Formula  Case  Method  Remark  Transition level above valence band of amorphous InGa3Zn2O8 (+1/0) [eV]
O vacancy in the vicinity of the a-InGa<sub>3</sub>Zn<sub>2</sub>O<sub>8</sub>/a-Al<sub>2</sub>O<sub>3</sub> interface  0.4 Å deep in a-Al<sub>2</sub>O<sub>3</sub>, measured from interface 2  TASK  one site in one model; a metastable level in HSE06; a nearby site is lower; a lower state of another sort isn't counted; the same calculation in HSE06 missed its lab check  2.17